Computed values

HSE06 run on TiCuAl in Amm2 finished: D(E) averaged from about 0.4 eV below to about 0.4 eV above EF = 0.357 states/eV per atom, spin polarisation in the vicinity of the Fermi level = -2.41 %, maximum local spin moment = 1.286 μB
HSE06 run on hexagonal yttrium disilicide (YSi2) in P6/mmm finished: D(E) averaged from about 0.4 eV below to about 0.4 eV above EF = 0.462 states/eV per atom
r2SCAN run on cubic Hf2FeCu in Fm-3m, neutral V_Cu, 32-atom cell finished: D(E) averaged from about 0.4 eV below to about 0.4 eV above EF = 0.694 states/eV per atom, spin polarisation in the vicinity of the Fermi level = -6.20 %, total spin magnetic moment of the cell = 2.081 μB, maximum local spin moment = 1.621 μB
OFR2 run on cubic BaNbO3, Ge_Nb, 7.14% Ge finished: D(E) averaged from about 0.4 eV below to about 0.4 eV above EF = 0.247 states/eV per atom
HSE06 run on trigonal Ti2CuAl in P3m1 finished: D(E) averaged from about 0.4 eV below to about 0.4 eV above EF = 0.622 states/eV per atom
PBEsol run on tetragonal La2Pd5Ge2 in P4/mmm finished: D(E) averaged from about 0.4 eV below to about 0.4 eV above EF = 0.479 states/eV per atom
r2SCAN run on Y2InSn2 in P4/mbm, neutral Y-on-In antisite, 30-atom cell finished: D(E) averaged from about 0.4 eV below to about 0.4 eV above EF = 0.554 states/eV per atom
SG4 run on tetragonal RhPd2Cu9 in P4/mmm, Zn_Pd, 1 in 8 finished: D(E) averaged from about 0.4 eV below to about 0.4 eV above EF = 0.582 states/eV per atom